Simulation summary

With r2SCAN on HSE06 geometries, we obtain for H in an interstitial position next to H in an interstitial position (Hᵢ–Hᵢ) in 4H-silicon carbide (4H polytype, charge -1, spin 1/2, about C1 symmetry, nucleus: C with 4 Si at 1.86 to 1.90 Å and 1 H at 2.00 Å, 2.0 Å from the atom with the most spin) (remark: this charge is never the stable one; in a test radical the isotropic part was over 25% off the all-electron value) a carbon-13 contact hyperfine coupling of 26.9 MHz and a b(¹³C) (where A∥ = a + 2b) of 6.61 MHz.